DFT results

Task: estimate the MACE-MPA-0 (machine-learned potential) result for Ge substituting for P in Li2GaPTe (P4/mmm) (1 in 5).
Answer: substitution energy 0.7 eV

Q: What does PET-OMat-S (machine-learned potential) give for a Mn_Cd center in zincblende CdSe (substitution level 1/16)?
A: The substitution energy is 0.4 eV.

Task: estimate the PET-OMAD-S (machine-learned potential) result for an As_Ge center (site 3 of 4) in monoclinic CGeSi2 (Cm) (substitution level 1/8).
Answer: substitution energy 0.1 eV

Task: estimate the PBEsol result for a S_P center in cementite-type PPd3 (substitution level 1/8).
Answer: substitution energy 1.3 eV

Task: estimate the vdW-DF-cx result for an Ir_Ru center in cubic tantalum ruthenium antimonide TaRuSb (F-43m) (substitution level 1/8) (remark: doubtful: it includes the strain energy of another functional's geometry).
Answer: substitution energy 0.4 eV

Task: estimate the PBE+D3(BJ) result for a Zn_Ga center (next to 4 As) in trigonal AsGaInP (P3m1) (substitution level 1/9) (remark: doubtful: it includes the strain energy of another functional's geometry).
Answer: substitution energy 0.7 eV

Task: estimate the LDA result for a Cl_Br center in hexagonal BrPV (P63mc) (substitution level 1/8) (remark: doubtful: it includes the strain energy of another functional's geometry).
Answer: substitution energy -0.4 eV

Task: estimate the revTPSS result for an As_Ge center in rhombohedral GeRu4Si3 (R3) (substitution level 1/4) (remark: doubtful: it includes the strain energy of another functional's geometry).
Answer: substitution energy 0.6 eV

Q: What does PBE give for a Ge_Sb center in tetragonal titanium antimonide TiSb2 (I4/mcm) (substitution level 1/16) (remark: doubtful: it includes the strain energy of another functional's geometry)?
A: The substitution energy is 0.3 eV.

Task: estimate the PET-MAD-S 1.6 (machine-learned potential) result for Nb substituting for Zr in ZrTiN2 (P3m1) (1 in 9).
Answer: substitution energy 1.0 eV

Q: What does PET-MAD-S 1.6 (machine-learned potential) give for a P_C center (3-fold site) in hexagonal titanium aluminum carbide TiAl3C3 (P63/mmc) (substitution level 1/18)?
A: The substitution energy is 0.1 eV.

Q: What does PBE give for a Ga_Cu center in cubic calcium copper hydride CaCuH3 (Pm-3m) (substitution level 1/8) (remark: doubtful: it includes the strain energy of another functional's geometry)?
A: The substitution energy is 1.8 eV.

Task: estimate the r2SCAN+D3(BJ) result for Br substituting for S (site 1 of 4) in Zr3PtS4Te4 (Pm) (1 in 8).
Answer: substitution energy 0.0 eV

Q: What does PBEsol give for an Ag_Cd center (site 3 of 4) in trigonal magnesium cadmium zinc sulfide MgCd4ZnS6 (P3m1) (substitution level 1/16)?
A: The substitution energy is 1.9 eV.

Task: estimate the PBEsol result for Ge substituting for As in Cu3AsSe4 (I-42m) (1 in 4).
Answer: substitution energy -0.9 eV

Task: estimate the rev-vdW-DF2 result for a Fe_V center in monoclinic hafnium vanadium telluride HfVTe4 (P2/m) (substitution level 1/4).
Answer: substitution energy 1.1 eV

Q: What does TPSS give for a S_C center in rhombohedral CSi3 (R-3m) (substitution level 1/8) (remark: doubtful: it includes the strain energy of another functional's geometry)?
A: The substitution energy is -0.5 eV.

Q: What does revPBE give for an Al_Si center (site 4 of 8) in trigonal Ge3Si8Sn (P3m1) (substitution level 1/24) (remark: doubtful: it includes the strain energy of another functional's geometry)?
A: The substitution energy is 0.3 eV.

Task: estimate the PBE result for a Mg_Li center (next to 2 Br and 4 Cl) in tetragonal BrClLi2 (P4/mmm) (substitution level 1/16).
Answer: substitution energy 2.7 eV

Task: estimate the r2SCAN result for Sb substituting for Cd in CdSnP2 (R3m) (1 in 7) (remark: doubtful: it includes the strain energy of another functional's geometry).
Answer: substitution energy 1.3 eV

Task: estimate the PBE result for a Te_As center (next to 6 Ca and 3 Hg) in trigonal As2Ca3Hg3P (P3) (substitution level 1/6).
Answer: substitution energy -0.3 eV

Q: What does MACE-MPA-0 (machine-learned potential) give for a N_B center (site 2 of 3) in hexagonal molybdenum boride MoB2 (P63/mmc) (substitution level 1/32)?
A: The substitution energy is 2.7 eV.

Task: estimate the MACE-MPA-0+D3(BJ) (machine-learned potential) result for an As_Te center (site 2 of 2) in trigonal Mo2SSe2Te (P3m1) (substitution level 1/6).
Answer: substitution energy 0.2 eV

Task: estimate the SevenNet-l3i5 (machine-learned potential) result for a Zn_Ni center (site 2 of 2) in tetragonal intermetallic Ru3IrNi2Al6 (P4mm) (substitution level 1/4).
Answer: substitution energy 0.9 eV

Q: What does SevenNet-l3i5 (machine-learned potential) give for F substituting for O (next to 1 Zr) in Pb2ZrTiO6 (P4mm) (1 in 24)?
A: The substitution energy is -0.9 eV.

Q: What does PBE give for Li substituting for Mg in SrMg2As2 (P-3m1) (under -3% of biaxial strain in the (0001) plane (on the ordered crystal's own axes), 1 in 12) (remark: doubtful)?
A: The substitution energy is 0.7 eV.

Q: What does r2SCAN give for a Cl_S center (site 5 of 6) in trigonal hafnium niobium tin sulfide HfNbSnS6 (P3m1) (substitution level 1/24) (remark: doubtful: it includes the strain energy of another functional's geometry)?
A: The substitution energy is -1.1 eV.

Q: What does AM05 give for Cs substituting for Rb in vacancy-ordered double perovskite Rb2TeBr6 (Fm-3m) (1 in 8)?
A: The substitution energy is -0.3 eV.

Task: estimate the PBEsol result for B substituting for C (site 1 of 2) in Si3C2Ge (P21) (1 in 8).
Answer: substitution energy 0.3 eV

Q: What does LDA give for a Mo_Ti center in cubic CTi (substitution level 1/16) (remark: doubtful: it includes the strain energy of another functional's geometry)?
A: The substitution energy is 1.2 eV.

Q: What does PBE give for a Sn_Al center (site 1 of 4) in monoclinic intermetallic Ti2NbAl9 (C2/m) (substitution level 1/18) (remark: doubtful: it relaxed to a cell whose proportions differ from the given one's by over 8%)?
A: The substitution energy is 0.8 eV.

Q: What does PBEsol give for a W_Nb center in monoclinic tantalum niobium oxide TaNbO5 (P2/m) (substitution level 1/4) (remark: doubtful)?
A: The substitution energy is 2.3 eV.